Computed values

Formula & System & Functional & Remark & Result \\
\hline
clean TiN(100) & C atom (bonded to 3 H and C) of intact adsorbed HexSH, coverage 0.86 per nm² & r²SCAN on r²SCAN+rVV10 geometries & - & initial-state Bader charge of C (no core hole) -0.03 e \\
(101)-oriented α-cristobalite SiO₂ with a single-silanol surface concentration of 4.9 × 10¹⁴ cm⁻² & C atom (in C2H5Al; bonded to 2 H and Al) of the adsorbed product of the step O-AlMe2* + H → O-AlMe(CH2)* + H2 (earlier: AlMe3 monomer binds at O-H and loses Me as CH4), coverage 0.61 per nm² & r²SCAN on r²SCAN+rVV10 geometries & the product may have lower forms; less sure, as electrons probably drifted into a level that the hole pulls down & final-state partial charge on C from Bader analysis, including the charge of the core hole -1.15 e; μ_spin(C) with the core hole 0.48 μ_B; core-hole-induced increase in the adsorbate's Bader electron count (overestimates CT) 0.20 \\